* Pd2Pt3Ga [P63/mcm], (0001) surface: r2SCAN surface energy σ 1.40 J/m2
* Th2SbN2 [I4/mmm], (001) surface: r2SCAN surface energy σ 0.98 J/m2
* ThCaSi2 [Pmmn], (001) surface plane: r2SCAN+rVV10 surface energy σ 0.69 J/m2
* ZnAl2Ir2O7 [R3m], (0001) surface: r2SCAN (remark: may be polar) surface energy σ 1.58 J/m2
* Th3Ge2 [P4/mbm], (110) surface plane: r2SCAN surface energy σ 1.46 J/m2
* Lu3CeN4 [Pm-3m], (100) surface plane: PBE surface energy σ 1.00 J/m2
* Hf2ReCu [Fm-3m], (111) surface: r2SCAN+rVV10 surface energy σ 2.42 J/m2
* ThCaGe3 [Immm], (001) surface plane: r2SCAN surface energy σ 0.49 J/m2
* Mo3S6I2 [P-62m], (0001) surface plane: r2SCAN+D4 surface energy σ 0.10 J/m2
* Ni2CsS4 [R-3m], (0001) surface plane, same orientation, cut at a different position: PBE surface energy σ 0.45 J/m2
* ZnIr2Zr2 [Immm], (112) surface plane: r2SCAN surface energy σ 1.70 J/m2
* Pa2CsAs3 [P-3m1], (0001) surface plane, same orientation, cut at a different position: PBE surface energy σ 0.61 J/m2
* HfRaS3 [Pm-3m], (210) surface plane: r2SCAN+rVV10 surface energy σ 0.89 J/m2
* Ba2LiI5 [I4/mcm], (110) surface plane: r2SCAN+rVV10 surface energy σ 0.26 J/m2
* TaScN2 [P63/mmc], (0001) surface plane: r2SCAN surface energy σ 3.19 J/m2
* HfNF [Fdd2], (111) surface plane, same orientation, cut at a different position: r2SCAN (remark: may be polar) surface energy σ 1.89 J/m2